First-principles data

MgRh4Se8 in F-43m
functional: OFR2
remark: doubtful: it includes the strain energy of another functional's geometry
energy of formation: -0.52 eV per atom

LaNi2Ga5 in Immm
functional: PBEsol
density of states within about 0.4 eV of the Fermi level: 0.350 states/eV per atom
shear modulus (Hill average): 54.55 GPa
Young's modulus (Hill average): 138.9 GPa
highest zone-centre vibration of the computed cell: 322.5 cm⁻¹
Poisson's ratio (Hill average): 0.273
longitudinal speed of sound in a polycrystal: 4.791 km/s